Computed values

tetragonal Co₂Fe₂Y [I4/mmm] / r2SCAN / volume-normalized absorption cross section of a small nanosphere in water (400–700 nm): 14 μm²/μm³ / volume-normalized absorption cross section of a small nanosphere in water (700–1350 nm): 5.2 μm²/μm³
tetragonal CrNbTa₂ [P4/mmm] / r2SCAN / absolute value of the spin moment μS at the Cr site (SOC included): 0.76 Bohr magnetons
monoclinic Mn₃Cm₂Sb₃O₁₄ [C2/m] / r2SCAN+U / Mn 3d PDOS per atom integrated over occupied states: 5.1 / occupied Mn 3d band center relative to the valence band maximum: -3.16 eV / Cm 6d orbital occupancy per atom: 1.1 / occupied Cm 6d band center relative to the VBM: -3.92 eV / Cm 5f orbital occupancy per atom: 7.1 / occupied Cm 5f band center relative to the VBM: -1.36 eV
tetragonal Sr₂Ba₂As₂O [I4/mmm] / r2SCAN+rVV10 / energy separation between the two highest valence bands: 0.00 eV
monoclinic Pt₃PdNi₆ [P2₁/m] / r2SCAN / magnetic moment: 0.7 μB per atom
Li2ZrGeTe4 [P2/m] / r2SCAN+rVV10 / ε2 at 0.5 eV excluding the intraband (Drude) term: 0.07 / ε2 at 0.75 eV excluding the intraband (Drude) term: 1.7 / ε2 at 1 eV excluding the intraband (Drude) term: 5.7 / ε2 at 1.25 eV excluding the intraband (Drude) term: 6.7 / ε2 at 1.5 eV excluding the intraband (Drude) term: 19 / ε2 at 2 eV excluding the intraband (Drude) term: 9.6
monoclinic C₁₅H₁₁ClO₄ [P2₁] / r2SCAN+rVV10 / m*h,b: 2.6 m_e
triclinic PuCs₂Br₄F₂ [P-1] / r2SCAN+U / magnetic moment: 0.4 μB per atom
monoclinic Ru₂AgBaO₈ [C2/m] / r2SCAN / density of electronic states at εF: 0.45 per eV per atom
Sc2Ir3Si [R-3m] / r2SCAN / CIELAB lightness: 80 / a*: 0.00 / CIE b*: 0.00 / C*: 0.00
orthorhombic ScK₃Sb₂ [Ibam] / r2SCAN+rVV10 / Sb 5p PDOS per atom integrated over occupied states: 4.5 / occupied Sb 5p band center relative to the valence band maximum: -1.07 eV
rhombohedral NiV₃Hf₂ [R-3m] / r2SCAN / product of resistivity and electron mean free path along the least favourable axis: 17.8 ×10⁻¹⁶ Ω m²